First-principles data

Calculations on In4PN2Sb [P-4m2] with LDA yield a calculated band gap of 0.0 eV.

Calculations on Pd8Pt2NbTa [C2/m] ([100] axis strained uniaxially by +4.5%) with mBEEF yield a calculated band gap of 0.0 eV.

With r²SCAN, we obtain for rock-salt TaC [Fm-3m] (under biaxial strain of -0.5% in the (110) plane) a calculated band gap of 0.0 eV.

With PBEsol+DMFT, we obtain for Al3Ni2Y [P6/mmm] (constrained to the YPd2Al3 lattice) a calculated band gap of 0.0 eV.